Calculated properties

| formula | system | theory | remark | C_Q (e²qQ/h) of ⁷¹Ga [MHz] | EFG tensor asymmetry |
|---|---|---|---|---|---|
| low-density non-crystalline InGaZnO4 (mass density 5.24 g/cm³) | Ga atom (with a share of the trapped electrons; neighbours O at 1.84, 1.88 and 1.89 Å; nearest metal Zn at 2.56 Å; 1.67 Å from the defect) at an O vacancy holding one H (charge -1; as H on metal; the missing O was bonded to 1 Ga and 2 Zn; nearest metals Zn at 1.3 Å, Zn at 1.6 Å, Ga at 1.7 Å, In at 3.1 Å and Zn at 3.5 Å) | LAK on r²SCAN geometries | such values missed their lab check; a learned potential made the glass; metals trap two of the electrons, and in HSE06 such forms are almost never as stable as charge +1 | -8.6 | 0.50 |